Simulation summary

Task: estimate the r2SCAN+rVV10 result for the (211) surface of RbSF5 (Pnma).
Answer: surface energy 0.2 J m⁻²

Task: estimate the r2SCAN+rVV10 result for the (10-11) surface plane of rhombohedral Pd2Ta3 (R-3m).
Answer: surface energy 2.4 J m⁻²